First-principles data

Q: What does r²SCAN give for Si on Se's site in zinc-blende ZnSe (F-43m)?
A: The Bader charge of the Si atom in charge state +4 is 0.90 e, the Bader charge of the Si atom in charge state +2 is 0.43 e and the Bader charge of the Si atom in charge state -2 is -0.20 e.

Q: What does r²SCAN give for the point defect Si(Pb) in rhombohedral ordered PbZr0.5Ti0.5O3 (R3m, No. 160) (site 3a, first coordination shell 9 × O, average site–O distance 2.77 Å)?
A: The Bader charge of the Si atom in charge state +2 is 3.29 e and the Bader charge of the Si atom in charge state 0 is 1.76 e.